Simulation summary

At the DFT (PBEsol) level, NiAs-type magnesium selenide shows an energy relative to wurtzite of -35.57 meV atom⁻¹.

According to r2SCAN meta-GGA, MgSc3N in Pm-3m has an average volume per atom of 18 Å^3/atom.